Computed values

compound, symmetry, system, functional, remark, result
SrV2O5, P21/m, "neutral O vacancy (next to 3 V), 32-atom cell", TASK, -, net spin magnetisation per cell 0.000 Bohr magnetons; maximum local spin moment 1.144 Bohr magnetons
Zn7S3Se4, "R3m, #160", "bismuth on the selenium site (site 2 of 4), 1 out of 12", DFT (PBEsol), "doubtful: the moment doesn't fit the electron count, so bands are partly filled on this k-mesh", net spin magnetisation per cell 0.556 Bohr magnetons; maximum local spin moment 0.110 Bohr magnetons
InGa6As7, "I-4m2, #119", "neutral indium on the arsenic site (site 1 of 4), 28-site supercell", PBEsol+D3, doubtful, net spin magnetisation per cell 0.271 Bohr magnetons; maximum local spin moment 0.073 Bohr magnetons
Cd4Hg4S5Te3, Pm, "Sb substituting for Te (site 1 of 3), 1 in 6", HSE03, doubtful, net spin magnetisation per cell 0.500 Bohr magnetons; maximum local spin moment 0.154 Bohr magnetons
GaAl5P6, "P-4m2, #115", "neutral vacancy on the phosphorus sublattice (site 2 of 3), 48-site supercell", TASK, doubtful, net spin magnetisation per cell 1.032 Bohr magnetons
In4Ga3P3As4, "Cm, #8", "titanium on the indium site (next to 3 As and 1 P), 1 out of 12", DFT (LDA), "doubtful: the moment doesn't fit the electron count, so bands are partly filled on this k-mesh", net spin magnetisation per cell 0.774 Bohr magnetons; maximum local spin moment 0.731 Bohr magnetons
In2Ga2Al3N7, "R3m, #160", "neutral vacancy on the indium sublattice (site 1 of 2), 42-site supercell", DFT (r2SCAN), -, net spin magnetisation per cell 3 Bohr magnetons; maximum local spin moment 0.589 Bohr magnetons
Co6SiGe2, "P-62m, #189", "zinc on the germanium site, 1 out of 6", DFT (r2SCAN), doubtful, net spin magnetisation per cell 22.52 Bohr magnetons
Sr3Ag2Fe2O5S2, I4/mmm, "neutral Fe vacancy, 28-atom cell", hybrid DFT (HSE06), not the ground state, net spin magnetisation per cell 12.04 Bohr magnetons; maximum local spin moment 3.895 Bohr magnetons
MgZn5S5Se, "P3m1, #156", "phosphorus on the selenium site, 1 out of 4", DFT (LDA), "doubtful: the moment doesn't fit the electron count, so bands are partly filled on this k-mesh", net spin magnetisation per cell 0.556 Bohr magnetons; maximum local spin moment 0.110 Bohr magnetons
NaLi2AcP2, "P-3m1, #164", "neutral hydrogen interstitial defect, 54-site supercell", r2SCAN+rVV10, "doubtful: the moment doesn't fit the electron count, so bands are partly filled on this k-mesh", net spin magnetisation per cell 0.751 Bohr magnetons; maximum local spin moment 0.183 Bohr magnetons
Fr2NiO2, "I4/mmm, #139", "chlorine on the oxygen site, 1 out of 10", DFT (PBEsol), -, net spin magnetisation per cell 9 Bohr magnetons; maximum local spin moment 1.187 Bohr magnetons
Mg5Cd3S8, "P-4, #81", "gold on the cadmium site (site 1 of 2), 1 out of 6", DFT (r2SCAN), -, net spin magnetisation per cell 1 Bohr magnetons; maximum local spin moment 0.295 Bohr magnetons
CrIr3, "Pm-3m, #221", "silicon on the chromium site, 1 out of 8", r2SCAN+rVV10, doubtful, net spin magnetisation per cell 9.066 Bohr magnetons
La2CoNiO6, R-3, "Sn substituting for Ni, 1 in 4", r2SCAN+rVV10, -, net spin magnetisation per cell 7.998 Bohr magnetons; maximum local spin moment 1.571 Bohr magnetons
GaAl6BN8, F-43m, "neutral Li interstitial, 32-atom cell", DFT (r2SCAN), doubtful, net spin magnetisation per cell 0.108 Bohr magnetons; maximum local spin moment 0.048 Bohr magnetons